Cs2PtAs2 (space group Cmcm) | DFT-HSE06 | computed Eg^dir 1.786 eV
Rh5Cu4 (space group I4/mmm) | DFT-r2SCAN | computed band gap 0.00 eV